Computed values

According to PET-OMat-S (machine-learned potential), TaRhPdZn (space group I-4m2, #119) has a volume of 15 A^3/atom.
According to DFT-r2SCAN, Pd5AuBi4 (space group Immm, #71) (6 GPa) has a distance from palladium to the furthest atom in its first coordination sphere of 2.864 Å and a dilatation ΔV/V of -5.098 %.
According to PET-OMat-S (machine-learned potential), PtPdSi2 (space group Fm-3m, #225) has an E_form of -0.3 eV/atom.
In the lab, unstrained W2C (hexagonal) shows a band gap of 0 eV (a metal, no gap). At the DFT-HSE06 level, W2C (space group P-31m) (+1.6% uniaxial strain along [0001]) shows a calculated energy gap of 0.0 eV.
At the DFT-r2SCAN level, Au3Cu (space group Pm-3m) (-2% biaxial strain in the (110) plane) (remark: doubtful) shows an average DOS within approximately ±0.2 eV of the Fermi level of 0.290 states/eV per atom and an avg. Fermi velocity v_F of 9.091 10⁵ m/s.
At the DFT-PBEsol level, YV2O6 (space group P-31m, #162) shows a volume of 11 A^3/atom.
At the DFT-HSE06 level, SrNiO3 (space group P63mc, #186) (-1.5% biaxial strain parallel to (11-20)) shows a lattice parameter along the a axis of 5.353 Å, a length of lattice vector c of 4.706 Å, a ρ of 5.467 g cm⁻³, a mean distance to the closest neighbouring atom of 2.004 Å, a distance from oxygen to the closest atom in its first coordination shell of 1.840 Å and a distance from oxygen to the furthest atom in its first coordination sphere of 1.851 Å.
According to DFT-PBEsol, Sc3Ti5C8 (space group R-3m, #166) (in the unit cell of Sc3Ti5N8) has an average DOS within approximately ±0.4 eV of the Fermi level of 0.328 states/eV per atom.
At the vdW-DF3-opt2 level, Cs2YScSe4 (space group P-3m1, #164) shows a directionally averaged hole effective mass (harmonic mean) of 0.541 mₑ.
According to mBEEF, CaOsFeO6 (space group P-31m, #162) (in the unit cell of BaOsFeO6) has an average DOS within approximately ±0.4 eV of the Fermi level of 0.419 states/eV per atom, a spin polarization P close to the Fermi level of -38.66 % and a max. atomic spin moment m_s of 2.107 μB.
At the DFT-r2SCAN level, InGeP (space group P3m1) (on the lattice of AlGeP) shows an average electron effective mass of 0.10 mₑ.
According to DFT-r2SCAN, SnCdTe2 (space group R3m) has a directionally averaged hole effective mass (harmonic mean) of 0.400 mₑ.
According to DFT-r2SCAN, NiAu2Cu5 (space group Pmmm, #47) has an average DOS within approximately ±0.2 eV of the Fermi level of 0.345 states/eV per atom.
At the rev-vdW-DF2 level, ZrPtSnSe6 (space group P3m1) shows an E_form of -0.7 eV/atom.
According to HISS, TiMoReS6 (space group P3m1, #156) (4 GPa) has a calculated energy gap of 0.0 eV.
According to DFT-PBEsol, PbMg2ZnTe4 (space group Pmm2, #25) has an E_form of -0.5 eV/atom.